Computed values

monoclinic arsenic selenide, Mn_i defect, Δμ_i = 0 for all elements, relative to the elemental phases / r²SCAN+rVV10 with HSE06 band edges (remark: a lower state may be missing; not checked against measurements) / formation energy with the Fermi level at midgap: -0.33 eV / most stable charge state with the Fermi level at midgap: 2 e
zinc-blende InSb in F-43m, Ir on In's site, with the pure elements as reservoirs / rev-vdW-DF2 with HSE06 band edges (remark: an unsure finite-size correction; not checked against measurements) / formation energy with the Fermi level at midgap: 1.54 eV / most stable charge state with the Fermi level at midgap: 1 e
luzonite-type AlGa3As4, Na_i defect, ordered alloy, chemical potentials referenced to the elemental phases / r²SCAN with HSE06 band edges (remark: a lower state may be missing; not checked against measurements) / formation energy with the Fermi level at midgap: 0.70 eV / most stable charge state with the Fermi level at midgap: 1 e
In3AlAs4 in P-43m, Cd on Al's site, an ordered alloy, with the pure elements as reservoirs / HSE (remark: not checked against measurements) / formation energy with the Fermi level at midgap: 1.34 eV / most stable charge state with the Fermi level at midgap: -1 e / energy of formation for net charge -1 with the electron chemical potential at the VBM: 1.86 eV
Aurivillius-phase strontium bismuth tantalate in No. 36, W_Sr defect, Δμ_i = 0 for all elements, relative to the elemental phases / rev-vdW-DF2 with HSE06 band edges (remark: not checked against measurements) / formation energy with the Fermi level at midgap: 2.83 eV / most stable charge state with the Fermi level at midgap: 4 e
HfSiO4 in I41/amd, Zr on Si's site, with the pure elements as reservoirs / HSE (remark: a hybrid suits this metal reservoir poorly; not checked against measurements) / formation energy with the Fermi level at midgap: 1.13 eV / most stable charge state with the Fermi level at midgap: 0.00 e / energy of formation for net charge 0 with the electron chemical potential at the VBM: 1.13 eV / energy of formation for net charge -2 with the electron chemical potential at the VBM: 14.33 eV / energy of formation for net charge -4 with the electron chemical potential at the VBM: 28.29 eV
Al2SbAs in No. 115, Pb_Al defect, ordered alloy, chemical potentials referenced to the elemental phases / rev-vdW-DF2 with HSE06 band edges (remark: not checked against measurements) / formation energy with the Fermi level at midgap: 1.58 eV / most stable charge state with the Fermi level at midgap: 1 e
Al3InP4 in No. 215, Zn_i defect, ordered alloy, chemical potentials referenced to the elemental phases / r²SCAN with HSE06 band edges (remark: a lower state may be missing; not checked against measurements) / formation energy with the Fermi level at midgap: 1.81 eV / most stable charge state with the Fermi level at midgap: 2 e
Al3GaP4 in No. 215, Zn_i defect, ordered alloy, chemical potentials referenced to the elemental phases / HSE (remark: a lower state may be missing; not checked against measurements) / formation energy with the Fermi level at midgap: 2.06 eV / most stable charge state with the Fermi level at midgap: 2 e / energy of formation for net charge +2 with the electron chemical potential at the VBM: -0.24 eV
tantalum(V) nitride in No. 63, Re_Ta defect, Wyckoff position 8f, coordinated by 6 N at 2.09 Å on average, all Δμ = 0 / r²SCAN with HSE06 band edges (remark: not checked against measurements) / formation energy with the Fermi level at midgap: 3.62 eV / most stable charge state with the Fermi level at midgap: 2 e
AlGa3P4 in No. 215, Fe_Ga defect, ordered alloy, chemical potentials referenced to the elemental phases / HSE (remark: a hybrid suits this metal reservoir poorly; not checked against measurements) / formation energy with the Fermi level at midgap: 0.95 eV / most stable charge state with the Fermi level at midgap: -1 e / energy of formation for net charge 0 with the electron chemical potential at the VBM: 1.32 eV / energy of formation for net charge -1 with the electron chemical potential at the VBM: 2.09 eV
2H-MoTe2 in P63/mmc, interstitial Co, with the pure elements as reservoirs / r²SCAN+rVV10 with HSE06 band edges (remark: a lower state may be missing; not checked against measurements) / formation energy with the Fermi level at midgap: 1.43 eV / most stable charge state with the Fermi level at midgap: 0.00 e
AlGa7As8 in No. 216, N_As defect, ordered alloy, 16e Wyckoff site, Al1Ga3 coordination, average bond length 2.45 Å, chemical potentials of the pure elements / HSE (remark: not checked against measurements) / formation energy with the Fermi level at midgap: 1.21 eV / most stable charge state with the Fermi level at midgap: 0.00 e / energy of formation for net charge 0 with the electron chemical potential at the VBM: 1.21 eV
rhombohedral Bi2Te3 in R-3m, Ge on Te's site, on the 6c site with 3 Bi + 2 Te neighbours at a mean 3.36 Å, with the pure elements as reservoirs / rev-vdW-DF2 with HSE06 band edges (remark: not checked against measurements) / formation energy with the Fermi level at midgap: 1.52 eV / most stable charge state with the Fermi level at midgap: -2 e
paraguanajuatite (bismuth(III) selenide), O_i defect, Δμ_i = 0 for all elements, relative to the elemental phases / rev-vdW-DF2 with HSE06 band edges (remark: a lower state may be missing; not checked against measurements) / formation energy with the Fermi level at midgap: -0.38 eV / most stable charge state with the Fermi level at midgap: 0.00 e
ZnMgSe2 in No. 115, Bi_Mg defect, ordered alloy, chemical potentials referenced to the elemental phases / rev-vdW-DF2 with HSE06 band edges (remark: not checked against measurements) / formation energy with the Fermi level at midgap: 2.98 eV / most stable charge state with the Fermi level at midgap: 1 e
BiSbTe3 in No. 10, Zn_Sb defect, ordered alloy, chemical potentials referenced to the elemental phases / r²SCAN+rVV10 with HSE06 band edges (remark: an unsure finite-size correction; not checked against measurements) / formation energy with the Fermi level at midgap: -0.29 eV / most stable charge state with the Fermi level at midgap: -1 e
rhombohedral BaTiO3 in R3m, Pd on Ba's site, with the pure elements as reservoirs / HSE (remark: a hybrid suits this metal reservoir poorly; not checked against measurements) / formation energy with the Fermi level at midgap: 7.01 eV / most stable charge state with the Fermi level at midgap: 0.00 e / energy of formation for net charge +2 with the electron chemical potential at the VBM: 4.88 eV / energy of formation for net charge +1 with the electron chemical potential at the VBM: 5.78 eV / energy of formation for net charge 0 with the electron chemical potential at the VBM: 7.01 eV / energy of formation for net charge -1 with the electron chemical potential at the VBM: 9.73 eV
ZnMgO2 in No. 26, Sb_Mg defect, ordered alloy, chemical potentials referenced to the elemental phases / r²SCAN with HSE06 band edges (remark: not checked against measurements) / formation energy with the Fermi level at midgap: 4.22 eV / most stable charge state with the Fermi level at midgap: 1 e
rutile TiO2 in P42/mnm, interstitial Cu, with the pure elements as reservoirs / HSE (remark: a lower state may be missing; not checked against measurements) / formation energy with the Fermi level at midgap: 0.18 eV
HZO in No. 65, Cd_Zr defect, Δμ_i = 0 for all elements, relative to the elemental phases / rev-vdW-DF2 with HSE06 band edges (remark: not checked against measurements) / formation energy with the Fermi level at midgap: 7.42 eV / most stable charge state with the Fermi level at midgap: -2 e
stibnite Sb2S3 in Pnma, Ga on Sb's site, on the 4c site with 5 S neighbours at a mean 2.70 Å, with the pure elements as reservoirs / r²SCAN+rVV10 with HSE06 band edges (remark: not checked against measurements) / formation energy with the Fermi level at midgap: -0.47 eV / most stable charge state with the Fermi level at midgap: 0.00 e
Ge4SeS3 in P-1, Ti on Ge's site, an ordered alloy, on the 2i site with 3 S neighbours at a mean 2.44 Å, with the pure elements as reservoirs / rev-vdW-DF2 with HSE06 band edges (remark: not checked against measurements) / formation energy with the Fermi level at midgap: -0.70 eV / most stable charge state with the Fermi level at midgap: 0.00 e
cubic STO, Re_Sr defect, Δμ_i = 0 for all elements, relative to the elemental phases / r²SCAN with HSE06 band edges (remark: not checked against measurements) / formation energy with the Fermi level at midgap: 4.21 eV / most stable charge state with the Fermi level at midgap: 4 e